DFT results

When orthorhombic iron ditelluride(010) (t_film = 12.3 Å) is calculated with PBEsol, the surface energy γ is 1.1 J m⁻².

We ran PET-OMat-S (machine-learned potential) on the (110) face of cesium rubidium platinum chloride (CsRbPtCl₆) (F4̄3m) (t_film = 14.7 Å) and found that its surface energy γ is 0.1 J m⁻².

When zinc-blende magnesium telluride(110) (t_film = 11.5 Å) is calculated with PBEsol+SOC (remark: doubtful: it includes the strain energy of another functional's geometry), the surface energy γ is 0.4 J m⁻².

We ran PBEsol on ordered InP₀.₅Sb₀.₅(112̄0) (P3m1) (t_film = 6.6 Å) and found that its surface energy γ is 0.5 J m⁻².